Simulation summary

OFR2 gives orthorhombic PtSbSe (Pmn21, #31) a density of states within about 0.2 eV of the Fermi level of 0.504 states/eV per atom. PBEsol predicts that rhombohedral LiBaSr3Bi3O12 (R-3m, #166) has a hole mass (harmonic mean over directions) of 1.211 m_e. LDA predicts that N substituting for O in Ag2AsOF5 (Imm2) (1 in 4) has a theoretical widest gap near the Fermi level of 0.700 eV and a theoretical gap between filled and empty levels of 0.700 eV. HISS+SOC gives the (110) surface of MgTaPt2 (P4/mmm) (10.1 Å film) (remark: doubtful) a density of states within about 0.2 eV of the Fermi level of 0.409 states/eV per atom. r²SCAN gives cubic YRu4As12 (Im-3, #204) a density of 7.473 g/cm³, a mean distance to the nearest neighbour of 2.493 Å, a lattice constant a of 8.521 Å and a mean distance from As to its 4 nearest neighbours of 2.502 Å. r²SCAN predicts that In substituting for Ge (site 1 of 2) in Al2Ge2O7 (P21/m) (1 in 8) has a substitution energy of 2.53 eV. HSE06 gives scandium at the strontium position in orthorhombic SrH2O2 (Pnma, #62) (1/8 substitution) a mean distance from the doped site to its 11 nearest neighbours of 2.363 Å and a change in volume per atom of 4.490 %. HSE06 gives a (100) slab of orthorhombic Mg2Cd2HgTe5 (Imm2, #44) (4.6 Å slab) an electron affinity of 3.15 eV. PET-OMat-S (machine-learned potential) gives tetragonal Cs2KRbCa4Bi4 (I4mm, #107) a formation energy of -0.69 eV/atom. DD-PBE0 gives beryllium at the magnesium position in tetragonal Mg2Cd3Se2Te3 (I-4m2, #119) (1/6 substitution) a theoretical widest gap near the Fermi level of 2.048 eV and a theoretical gap between filled and empty levels of 2.048 eV. HSE06 gives monoclinic Ba2SrIn2As2P2 (Cm, #8) a formation energy of -0.95 eV/atom. HSE06 predicts that a neutral native carbon interstitial in trigonal Zr6CN2 (P-31m, #162) (27-atom supercell) has a density of states within about 0.4 eV of the Fermi level of 0.463 states/eV per atom. r²SCAN gives a neutral copper vacancy in tetragonal ScCu2Si2 (I4/mmm, #139) (25-atom simulation cell, with respect to the elemental phases) a formation energy of 1.03 eV. r²SCAN gives a neutral Mg-on-La antisite (site 2 of 2) in MgLa2Y (I-4m2) (36-atom cell, from the pure elements) a formation energy of 0.01 eV. PBEsol predicts that neutral antisite chromium on the vanadium sublattice (8-fold site) in tetragonal V4CrFe3 (P4/mmm, #123) (32-atom simulation cell, with respect to the elemental phases) has a formation energy of 0.58 eV. PBEsol predicts that a (010) slab of orthorhombic strontium trisulfide (Aea2, #41) (16.1 Å slab) has a theoretical band gap of 1.15 eV.